Simulation summary

Formula  System  Method  Remark  Result
bare Si0.5Ge0.5(100) in the p(2×2) buckled-dimer reconstruction  N atom (bonded to 2 C and Si, and to Si of the surface) of intact adsorbed SiMe3(NMe2), coverage = 0.82/nm2  r2SCAN ΔSCF on r2SCAN+rVV10 geometries  not checked against measurements; one random arrangement of the alloy  binding-energy offset of the N 1s XPS peak from that of N bonded to 2 C and one Si in gas-phase N-(trimethylsilyl)dimethylamine 1.58 eV; ΔBE_initial(N 1s) vs. N bonded to 2 C and Si in SiMe3(NMe2)(g) 3.79 eV; final-state (relaxation) part of the N 1s binding-energy shift vs N bound to 2 C and one Si in gaseous (dimethylamino)trimethylsilane -2.21 eV
Si3N4 film on the Si(111) substrate  N atom (bonded to 1 H at 1.01 Å and 2 Si at 1.68 to 1.72 Å; 3.2 Å from the defect's centre; 5.0 Å into the amorphous Si3N4 from the other interface) at an N vacancy (charge +1; 4.2 Å into the amorphous Si3N4 from the interface) in a stack  r2SCAN ΔSCF on HSE06 geometries  atoms' shifts narrowly missed their lab check; one small model of the interface; atoms move off their sites  N 1s CLS vs. mean BE inside defect-free a-Si3N4 0.52 eV
NH2-terminated α-cristobalite SiO2(101) (4.9 NH2/nm²)  N atom (in C6H18N3Sn; bonded to 2 C and Sn; one of 3 alike) of the adsorbed product of the step N-H* + Sn(NMe2)4 → N-Sn(NMe2)3* + HNMe2, coverage = 0.61/nm2  PBEsol ΔSCF on r2SCAN+rVV10 geometries  not checked against measurements; one of several forms of this termination; the surface is metastable, as it has a lower form; the product may have lower forms  N 1s core-level shift relative to N bonded to 2 C and Sn in gas-phase Sn(NMe2)4 -0.91 eV
hydroxylated monoclinic HfO2(-111) surface (2.3 terminal OH/nm², 2.3 bridging OH/nm²)  N atom (in C4H12NSi; bonded to 2 C and Si, and to Hf of the surface) of the adsorbed product of the step O-H* + SiH2(NEt2)2 → O-SiH2(NEt2)* + HNEt2, coverage = 0.76/nm2  HSE06 ΔSCF on r2SCAN+rVV10 geometries  not checked against measurements; the product may have lower forms  core-level N 1s binding-energy shift relative to N bonded to 2 C and Si in gaseous SiH2(NEt2)2 0.27 eV